Calculated properties

crystal  case  theory  remark  result
amorphous SiO2 with 4.1 OH per nm²  reaction O-H* + Ru(EtCp)2 → O-Ru(EtCp)* + EtCpH (Ru(EtCp)2 = bis(ethylcyclopentadienyl)ruthenium) at a full inhibitor layer of 2,2,6,6-tetramethyl-3,5-heptanedione (enol) (bound by Hthd + OH* → C11H19O2* + H2O; 1.4 per nm²), 1.45 nm² cell, gas at 10 Pa  transition-state theory on r²SCAN+rVV10  not checked against measurements; one patch of a glass that a learned potential made; the reference layer relaxed to a lower form; the slab has a lower form; with estimated vibrations  log10 of the net rate per site in s⁻¹, ignoring competing reactions (150 °C) -32.7; log10 of the net rate per site in s⁻¹, ignoring competing reactions (250 °C) -27.1
amorphous HfO2 with 6.7 OH per 100 Å² of surface  reaction [C6H6N]* + Hf(NO3)4 → NO3* + [C6H6N]Hf(NO3)3 at a full inhibitor layer of aniline (bound by aniline + OH* → C6H6N* + H2O; 4.2 per nm²), A = 1.19 nm², P = 10 Pa  transition-state theory on r²SCAN+rVV10  not checked against measurements; from a constrained structure, not a true saddle; one patch of a glass that a learned potential made; the true top may be higher; with estimated vibrations  log10 of the net rate per site in s⁻¹, ignoring competing reactions (150 °C) -15.9; log10 of the net rate per site in s⁻¹, ignoring competing reactions (250 °C) -13.6; log10 of the net rate per site in s⁻¹, ignoring competing reactions (350 °C) -12.0
Ru(0001), with a quarter layer of O in hcp hollows (2×2)  reaction HfCl4 → HfCl3* + Cl* at a full inhibitor layer of butanethiol (bound by BuSH → C4H9S* + ½ H2; 5.7 per nm²), 1.76 nm² cell, gas at 10 Pa  transition-state theory on r²SCAN+rVV10  not checked against measurements; the inhibitors move aside, over an unknown barrier; the top may be a constrained point on the way into the layer; with estimated vibrations  log10 of the prefactor of the reaction from the adsorbed state in s⁻¹ (250 °C) 12.3; log10 of the rate constant of the reaction from the adsorbed state in s⁻¹ (250 °C) -7.1
clean Cu(111)  reaction HfCp(NMe2)3 → Hf(C5H5)(NMe2)2* + NMe2* (HfCp(NMe2)3 = (cyclopentadienyl)tris(dimethylamido)hafnium) at a full inhibitor layer of (dimethylamino)dimethyl(octyl)silane (bound by SiMe2(nOct)(NMe2) → SiC12H28N* + ½ H2; 1.3 per nm²), A = 1.48 nm², P = 10 Pa  transition-state theory on r²SCAN+rVV10  not checked against measurements; an unconfirmed saddle; with estimated vibrations  log10 of the prefactor of the reaction from the adsorbed state in s⁻¹ (250 °C) 9.8; log10 of the rate constant of the reaction from the adsorbed state in s⁻¹ (250 °C) -14.1